perovskite SrTiO3/CaTiO3 (001) superlattice, 3/1 layers, relaxed at zero stress, Pmc2₁, referred to pseudocubic axes, a ≤ b; r²SCAN+rVV10 (remark: this method missed its lab check; the cell is polar, so this may be a frozen ferroelectric's response; omits the quantum motion that keeps real SrTiO3 non-polar); soft-mode frequency along the a axis: 63 1/cm; soft phonon frequency for polarization along b: 63 1/cm; soft-mode frequency along the c axis: 59 1/cm; fraction of the a-axis ionic permittivity due to the soft mode: 0.12; soft-mode share of the b-axis lattice permittivity: 0.12; soft-mode share of the c-axis lattice permittivity: 0.27
SrZrO3 perovskite (1 Sr_Zr + 1 O vacancy per 8 f.u.), most favorable arrangement found, cell and ions relaxed, space group P1, referred to pseudo-cubic axes a ≤ b ≤ c; PBEsol (remark: the same calculation in r2SCAN+rVV10 missed its lab check; the cell is polar, so this may be a frozen ferroelectric's response); soft-mode frequency along the a axis: 228 1/cm; soft phonon frequency for polarization along b: 191 1/cm; soft-mode frequency along the c axis: 199 1/cm; fraction of the a-axis ionic permittivity due to the soft mode: 0.07; soft-mode share of the b-axis lattice permittivity: 0.14; soft-mode share of the c-axis lattice permittivity: 0.13